Crystal	Case	Method	Remark	Apparent activation barrier, referenced to the gas-phase reactant [eV]
reaction Ru(cymene)(chd)* → Ru(cyclo[C(C(CH3)2)CHCHC(CH3)CHCH])(chd)* + H* on Ru(0001) precovered with 7.5 O per nm²	1.59 nm² cell, chd: 1,3-cyclohexadiene, cymene: p-cymene	RPBE//rev-vdW-DF2	any barrier to entering the layer is left out	1.40